Simulation summary

When orthorhombic Pb2BiTaO6 (space group Amm2) ([001]–[100] shear strain: +2.25%) is calculated with DFT-LDA, the mean electron effective mass is 0.51 m_e.
We ran HSE06@PBE on a two-dimensional crystal of MoO2 and found that its calculated band gap is 1.67 eV.
When cubic TlF (space group F-43m) is calculated with r²SCAN, the mean electron effective mass is 0.53 m_e.
When tetragonal Hf3Zr3TiN7 (space group I4mm) (under biaxial strain of -1.2% in the (100) plane) is calculated with GGA-PBE, the calculated band gap is 0.00 eV.
When rhombohedral SnSi6C7 (space group R3m) (under biaxial strain of +2% in the (0001) plane) is calculated with PET-OMat-S (machine-learned potential), the volume is 11.7 Å³/atom.
We ran r²SCAN on cubic InLa (space group Pm-3m) (in the unit cell of ThLa) and found that its mean distance to the nearest neighbour is 3.542 Å and its mean distance from the In site to its 8 nearest neighbours is 3.542 Å.
When monoclinic ordered InSe0.5S0.5 (space group Pm) (Pm configuration, 56% heteroatomic pairs) is calculated with PBE+D3(BJ), the lattice constant a is 6.849 Å, the lattice constant b is 3.955 Å, the lattice constant c is 16.62 Å, the density is 5.079 g/cm³ and the mean distance to the nearest neighbour is 2.570 Å.
We ran PET-OMat-S (machine-learned potential) on tetragonal InNaO (space group P4/mmm) (under biaxial strain of +1% in the (001) plane) and found that its volume is 17.7 Å³/atom.
When tetragonal Sr2RuSnO6 (space group P4/mmm) is calculated with AM05, the net magnetic moment is 0.10 μB/atom.
When ZrSiN2O (space group Cc) (on the lattice of GeSiN2O) is calculated with HSE06+D3(BJ)-ATM, the calculated smallest direct gap is 4.549 eV.
We ran GGA-PBE on TiSiO4 (space group P2) (remark: doubtful) and found that its hole mass (harmonic mean over directions) is 2.342 m_e.
When tetragonal AuTa (space group P4/mmm) is calculated with CHGNet 0.3.0 (machine-learned potential) (remark: without LO-TO splitting), the highest zone-center phonon frequency is 118 cm-1.
When GaAlO3 (space group R3c) (-0.8% biaxial strain in the (0001) plane) is calculated with GLLB-SC, the hole mass (harmonic mean over directions) is 1.870 m_e.
When orthorhombic Li2BiSbS4 (space group Pmma) (at 1 GPa) is calculated with r²SCAN, the lattice constant a is 5.525 Å, the lattice constant b is 5.332 Å, the lattice constant c is 11.08 Å, the density is 4.813 g/cm³, the mean distance to the nearest neighbour is 2.666 Å and the shortest distance from S to its first shell of neighbours is 2.666 Å.
We ran PET-OMat-S (machine-learned potential) on rhombohedral ordered Sc0.5In0.5N (space group R-3m) (under biaxial strain of +2.4% in the (0001) plane) and found that its volume is 12.7 Å³/atom.
When hexagonal MgS (space group P63mc) is calculated with r²SCAN, the lowest optical phonon at the zone centre (negative if imaginary) is 66.12 cm⁻¹.